Computed values

Q: What does DFT-r2SCAN give for BeZn3S4 (P-4m2, no. 115) (remark: without LO-TO splitting)?
A: The highest phonon wavenumber at q = 0 (without LO–TO splitting) is 564 cm⁻¹.

Task: estimate the DFT-HSE06 result for Heusler TiCu2Al (remark: without LO-TO splitting).
Answer: highest phonon wavenumber at q = 0 (without LO–TO splitting) 290 cm⁻¹

Q: What does MACE-MPA-0 (machine-learned potential) give for Ca3Zn (P-6m2, no. 187) (remark: without LO-TO splitting)?
A: The highest phonon wavenumber at q = 0 (without LO–TO splitting) is 151 cm⁻¹.

Task: estimate the PET-MAD-S 1.6 (machine-learned potential) result for PbZn4Te2Se3 (Cm, no. 8) (remark: without LO-TO splitting).
Answer: highest phonon wavenumber at q = 0 (without LO–TO splitting) 219 cm⁻¹

Task: estimate the DFT-PBEsol result for BaPtGaSn2 (Imm2) (remark: without LO-TO splitting).
Answer: highest phonon wavenumber at q = 0 (without LO–TO splitting) 192 cm⁻¹

Task: estimate the DFT-PBEsol result for Si2SeS2 (Cc, no. 9) (remark: without LO-TO splitting).
Answer: highest phonon wavenumber at q = 0 (without LO–TO splitting) 562 cm⁻¹

Q: What does DFT-r2SCAN give for diboron trisulfide (Cmc21, no. 36) (uniaxial [100] strain of +0.5%) (remark: without LO-TO splitting)?
A: The highest phonon wavenumber at q = 0 (without LO–TO splitting) is 716 cm⁻¹.

Task: estimate the SevenNet-l3i5 (machine-learned potential) result for YZn2Ga2 (I4/mmm, no. 139) (remark: without LO-TO splitting).
Answer: highest phonon wavenumber at q = 0 (without LO–TO splitting) 238 cm⁻¹

Task: estimate the DFT-r2SCAN result for AgCuMgSnTe4 (I-4, no. 82) (remark: without LO-TO splitting).
Answer: highest phonon wavenumber at q = 0 (without LO–TO splitting) 254 cm⁻¹

Task: estimate the DFT-r2SCAN result for BaScAu2Ga2 (P-3m1, no. 164) (remark: without LO-TO splitting).
Answer: highest phonon wavenumber at q = 0 (without LO–TO splitting) 214 cm⁻¹

Q: What does DFT-HSE06 give for Ba2Cu3 (R-3m, no. 166) (remark: without LO-TO splitting)?
A: The highest phonon wavenumber at q = 0 (without LO–TO splitting) is 119 cm⁻¹.

Q: What does PET-MAD-S 1.6 (machine-learned potential) give for Ni2PdS4 (Cmmm, no. 65) (at 6 gigapascals) (remark: without LO-TO splitting)?
A: The highest phonon wavenumber at q = 0 (without LO–TO splitting) is 345 cm⁻¹.

Q: What does DFT-PBEsol give for LiZrPtIn (F-43m, no. 216) (remark: without LO-TO splitting)?
A: The highest phonon wavenumber at q = 0 (without LO–TO splitting) is 373 cm⁻¹.

Q: What does DFT-PBEsol give for NbAg4 (I4/m, no. 87) (constrained to the NbPd4 lattice) (remark: without LO-TO splitting)?
A: The highest phonon wavenumber at q = 0 (without LO–TO splitting) is 238 cm⁻¹.

Q: What does BEEF-vdW give for VIr3 (Pm-3m) (at 9 GPa) (remark: without LO-TO splitting)?
A: The highest phonon wavenumber at q = 0 (without LO–TO splitting) is 188 cm⁻¹.

Task: estimate the DFT-HSE06 result for CdY3N (Pmmm, no. 47) (remark: without LO-TO splitting).
Answer: highest phonon wavenumber at q = 0 (without LO–TO splitting) 390 cm⁻¹